First-principles data

Q: What does r²SCAN ΔSCF on r²SCAN+rVV10 geometries give for a Y atom (in C10H10Y; bonded to 10 C, and to 2 O of the surface) of the adsorbed product of the step O-H* + YCp3 → O-Y(C5H5)2* + CpH on α-cristobalite SiO2(101) with 4.9 single silanols per nm² (coverage 0.61 per nm²) (remark: its lab check passed, but had no case like this; its calibration, in a metal, may not carry over; the product may have lower forms; less sure for a transition metal in a compound)?
A: The core-level Y 3d5/2 binding energy (from the vacuum level of the adsorbate-free surface, calibrated to one measured line) is 162.35 eV.